Computed values

We ran r2SCAN+U on Sr2Mn2O5 in Pbam and found that its formation energy per atom is -2.61 eV atom⁻¹. When barium ferrate in I4₁/a is calculated with r2SCAN, the formation energy per atom is -1.86 eV atom⁻¹.